Simulation summary

crystal, space group, method, mean atomic volume [Å3/atom]
KNa2Au3As2, R-3m, PET-OMAD-S (machine-learned potential), 23
ordered Ba₀.₅Sr₀.₅CuGa, "P3̄m1, No. 164", MACE-MPA-0 (machine-learned potential), 26
CaTlInBr4, Cm, DFT (LDA), 31
Zr2MoPd, Fm-3m, DFT (r2SCAN), 18